Calculated properties

a free-standing (001) film of 6 cation layers cut from polar orthorhombic (Pca21) Hf0.5Zr0.5O2 (polar axis c, Hf and Zr in alternate planes, 1×2 cell, with 2 × (OH⁻ added on the positive face and H⁺ added on the negative face), doped with 1 Ce for Hf per 53 Å² cell, dopants in the outermost cation layer at the polarization's positive face) was studied in LDA on r2SCAN+rVV10 geometries (remark: not checked against measurements; sensitive to the arrangement of H), where its vacuum-level offset of the doped film minus that of the undoped film (positively polarized surface relative to negatively polarized surface) equals 0.05 eV.

Within r2SCAN with semicore states, an O atom (bonded to 2 Ga and 1 Zn at 1.86 to 1.94 Å) in gallium zinc oxide (amorphous, 1 Ga per 2 Zn) (quenched, defect-free, sample ID 6) (remark: such values missed their lab check; a learned potential made the glass) is found to have a ¹⁷O QCC (C_Q) of 4.97 MHz.

An In atom (bonded to 6 O; 3.75 Å from the defect) at an O vacancy with one H 2.7 Å away (charge -1; as H on metal; the missing O was bonded to 2 In and 1 Zn; the metals nearest to the vacant site are Zn at 1.7 Å, In at 1.7 Å, In at 2.3 Å, Zn at 3.2 Å and In at 3.3 Å) in amorphous InGaZnO4 of low density (5.53 g/cm³) was studied in HSE06 on r2SCAN geometries (remark: such values missed their lab check, which had only other elements; a learned potential made the glass; metals trap two of the electrons, and in HSE06 such forms are almost never as stable as charge +1), where its C_Q(¹¹⁵In) equals 238 MHz.

A defect pair of a substitutional Fe impurity at the Ga site and a substitutional S impurity at the O site in beta-gallium sesquioxide (C2/m) (charge +2, spin 5/2, on the O site with 3 Ga at a mean 1.91 Å and the Ga site with 6 O at a mean 2.00 Å, about C1 symmetry, nucleus: O with 2 Ga at 1.84 to 1.96 Å and 1 Fe at 1.94 Å, 1.94 Å from the atom with the most spin) was studied in PBEsol on HSE06 geometries, where its isotropic ¹⁷O hyperfine constant A_iso equals -13.8 MHz, its electron–nuclear dipolar coupling constant T for ¹⁷O (A∥ = A_iso + 2T) equals -1.95 MHz, its ¹⁷O NQCC equals 4.09 MHz and its site spin magnetisation (Voronoi-cell integration) equals 0.186 electrons.

Within RPBE//r2SCAN+rVV10, the reaction Si-H* + InCp → Si-In* + CpH (ligand exchange on a hydrogen-ended surface) on H-saturated Si(100)-2×1 (two H per dimer, one on each Si) (simulation cell of area 1.18 nm²) (remark: not checked against measurements) is found to have a reaction barrier with respect to the adsorbed initial state of 1.38 eV, a TS energy relative to isolated reactants of 1.62 eV, a reverse activation energy relative to the adsorbed products of 0.77 eV and an overall E_a (max. rise from any state to a later state, incl. desorption) of 1.62 eV.

a periodic (110) heterostructure of alternating CaTiO3 and CaZrO3 perovskite layers (alternating 1 and 1 cation planes, zero stress) was studied in HSE06 on r2SCAN+rVV10 geometries (remark: not checked against measurements), where its ΔE_f w.r.t. 0.5 CaTiO3 + 0.5 CaZrO3 (both perovskite) equals 77.0 meV per formula unit.

An H on metal at an O vacancy holding one H (charge -1; with two electrons trapped on metals) in amorphous InGaZnO_x (In/Ga/Zn molar ratio 3/2/1) was studied in LAK on r2SCAN geometries (remark: such values missed their lab check, which had only other elements; a learned potential made the glass; most sites may ionize in a larger cell; some sites include a lasting rearrangement of the glass; most sites are probably less stable than at charge +1), where its mean magnitude of the ²H quadrupolar coupling constant C_Q over 32 sites equals 0.066 MHz, its minimum magnitude of the ²H quadrupolar coupling constant C_Q over 32 sites equals 0.024 MHz, its maximum magnitude of the ²H quadrupolar coupling constant C_Q over 32 sites equals 0.106 MHz, its 1σ scatter of absolute ²H C_Q values over 32 sites equals 0.017 MHz, its site-averaged ²H quadrupolar coupling magnitude abs(C_Q) over 3 sites bonded to 2 Ga equals 0.071 MHz and its average absolute quadrupolar coupling constant C_Q of H-2, 7 sites bonded to 1 Ga and 1 Zn equals 0.079 MHz.

An O atom (bonded to 3 Al at 1.78 to 1.95 Å and 1 Zn at 2.01 Å; 1.1 Å into the amorphous Al2O3 from the interface) in a stack of a-Al2O3/a-InGa3Zn2O8 stack was studied in r2SCAN ΔSCF on HSE06 geometries (remark: atoms' shifts narrowly missed their lab check; one small model of the interface), where its ΔE_B(O 1s) referenced to the average line position inside the a-Al2O3 layer equals 0.44 eV.

Within rev-vdW-DF2, an ordered monolayer of the phosphonic acid C11H25O4P (R-PO(OH)2 → RPO3H* + ½ H2, R = 11-hydroxyundecyl) on clean NiAl(110) surface (3.46 molecules/nm², 2 per cell) (remark: this kind of calculation missed its lab check; such tilts were far too large) is found to have a mean θ_tilt (tail axis to surface normal) of 49 degrees.

Within RPBE ΔSCF on r2SCAN+rVV10 geometries, an N atom (bonded to 2 C and Al, and to Ru of the surface; one of 2 alike) of intact adsorbed Al(NMe2)3 on H/Ru(0001) (1 ML, fcc hollow) (areal coverage of 0.99 per square nanometer) (remark: not checked against measurements; a bond of the surface opens) is found to have a core-level N 1s binding-energy shift (relative to N bonded to 2 C and Al in gaseous Al(NMe2)3, after adding the adsorbate-free surface's work function) of -0.76 eV.

parallel bilayer MoS2 on the sliding pathway with initial state AbA BcB and final state AbA CaC (compressive normal stress of 2 GPa across the layers, letters run bottom to top, capital letters denote anions) was studied in optB86b-vdW (remark: not checked against measurements), where its maximum shear stress along the interlayer sliding path equals 872 MPa.

A Zn atom (with a share of the trapped electrons; neighbours O at 1.97, 2.04 and 2.10 Å; nearest metal Zn at 2.58 Å; 1.64 Å from the defect) at an O vacancy with one H 2.2 Å away (charge -1; as H on metal; the missing O was bonded to 4 Zn; the metals nearest to the vacant site are Zn at 1.6 Å, Zn at 1.6 Å, Zn at 1.9 Å, Zn at 2.3 Å and Zn at 3.4 Å) in amorphous In-Zn oxide (In:Zn = 1:5) was studied in HSE06 on r2SCAN geometries (remark: such values missed their lab check; a learned potential made the glass; it may ionize in a larger cell; metals trap two of the electrons, and in HSE06 such forms are almost never as stable as charge +1), where its ⁶⁷Zn quadrupole coupling C_Q (eQV_zz/h) equals -18.9 MHz and its asymmetry parameter η of the electric field gradient tensor equals 0.43.